{"compound": "t-Te", "system": "+1.6% [1-100] uniaxial strain", "method": "revPBE", "E(ε) − E(0) [meV/atom]": 1.001, "uniaxial stress (tension positive) [GPa]": 0.089}
{"compound": "tetragonal Al9Nb3Ti4", "space_group": "P4/mmm", "system": "-3% (001) biaxial strain, out-of-plane dimension fixed", "method": "revTPSS", "remark": "doubtful", "E(ε) − E(0) [meV/atom]": 31.36}
{"compound": "trigonal GaInN2", "space_group": "P3m1", "system": "ε_biax = -1.5% in the (11-20) plane", "method": "GFN1-xTB (tight binding)", "E(ε) − E(0) [meV/atom]": 3.467, "half-trace of the in-plane stress tensor (compression negative) [GPa]": -2.495}
{"compound": "CuPt-type AlInP2", "system": "-4.5% (0001) biaxial strain, out-of-plane dimension fixed", "method": "DFT-LDA", "E(ε) − E(0) [meV/atom]": 58.75, "half-trace of the in-plane stress tensor (compression negative) [GPa]": -10.14}
{"compound": "4H-CSi", "system": "ε_biax = +3% in the (0001) plane", "method": "MACE-MPA-0 (machine-learned potential)", "E(ε) − E(0) [meV/atom]": 32.76, "half-trace of the in-plane stress tensor (compression negative) [GPa]": 15.64}
{"compound": "rhombohedral AsCdGeP", "space_group": "R3m", "system": "shear strain of +4.5% between the [11-20] and [0001] directions", "method": "PET-MAD-S 1.6 (machine-learned potential)", "E(ε) − E(0) [meV/atom]": 3.756, "σ_shear [GPa]": 1.052}
{"compound": "GaIn2SSe2", "system": "2D sheet, uniaxial ε = -1.5% along the shortest lattice translation", "method": "CHGNet 0.3.0 (machine-learned potential)", "E(ε) − E(0) [meV/atom]": 0.395, "2D uniaxial stress σ (positive in tension) [N/m]": -0.259}
{"compound": "PtAuSn8", "space_group": "C222", "system": "+2.4% biaxial strain in the (010) plane, other dimensions held", "method": "PET-OMAD-S (machine-learned potential)", "E(ε) − E(0) [meV/atom]": 11.61, "half-trace of the in-plane stress tensor (compression negative) [GPa]": 3.046}
{"compound": "ε-CoSi", "system": "ε_biax = +1% in the (001) plane", "method": "DFT (PBE)", "E(ε) − E(0) [meV/atom]": 2.513, "half-trace of the in-plane stress tensor (compression negative) [GPa]": 3.783}
{"compound": "Ga4N3As", "space_group": "Pmm2", "system": "+1.5% shear strain between [010] and [100]", "method": "GFN1-xTB (tight binding)", "E(ε) − E(0) [meV/atom]": 0.325, "σ_shear [GPa]": 0.457}
{"compound": "1T-Se2Sn", "system": "-3% [1-100] uniaxial strain", "method": "revPBE+D3(BJ)", "E(ε) − E(0) [meV/atom]": 6.800, "uniaxial stress (tension positive) [GPa]": -2.937}
{"compound": "HfSiTe", "system": "sheet, +1% biaxial strain in its plane", "method": "optB88-vdW", "E(ε) − E(0) [meV/atom]": 2.600, "avg. in-plane σ2D (tension > 0) [N/m]": 1.906}
{"compound": "tetragonal rutile O2Sn", "system": "+1.5% [001] uniaxial strain", "method": "CHGNet 0.3.0+D3(BJ) (machine-learned potential)", "E(ε) − E(0) [meV/atom]": 1.853, "uniaxial stress (tension positive) [GPa]": 3.293}
{"compound": "trigonal MgSe2Zn", "space_group": "P3m1", "system": "+2.25% axial strain along [0001] at fixed cross-section", "method": "DFT (PBEsol)", "E(ε) − E(0) [meV/atom]": 3.421, "uniaxial stress (tension positive) [GPa]": 2.097}
{"compound": "trigonal O2Si", "space_group": "P3121", "system": "ε_biax = +2.4% in the (0001) plane", "method": "DFT (PBEsol)", "E(ε) − E(0) [meV/atom]": 3.410, "half-trace of the in-plane stress tensor (compression negative) [GPa]": 1.685}
{"compound": "orthorhombic MnN2Si", "space_group": "Pna21", "system": "ε_biax = +1.2% in the (001) plane", "method": "SevenNet-0 (machine-learned potential)", "E(ε) − E(0) [meV/atom]": 3.163, "half-trace of the in-plane stress tensor (compression negative) [GPa]": 3.745}